Al$_2$B$_4$NP$_5$ (#21) was studied in RPBE (remark: doubtful: it includes the strain energy of another functional's geometry), where its mixing enthalpy with respect to I-4m2 AlB$_2$N$_3$ and I-4m2 AlB$_2$P$_3$ equals 261.2 meV per atom.